{"compound": "amorphous Al2O3 surface with F at an areal density of 7.2 atoms/nm²", "system": "surface Al atom (bonded to F and 3 O, and to N of the adsorbate; 1.5 Å below the adsorbate-free surface's top heavy atom) beside intact adsorbed SiMe3(NMe2), surface concentration Γ = 0.90 nm⁻²", "method": "HSE06 ΔSCF on r²SCAN+rVV10 geometries", "remark": "its lab check passed, but had no case like this; one small patch, and a learned potential made the glass; the surface is metastable, as it has a lower form; its calibration, in a metal, may not carry over; a bond of the surface opens", "Al 2p3/2 XPS binding energy referred to the vacuum level of the surface before adsorption and calibrated to a single measured peak [eV]": 81.73}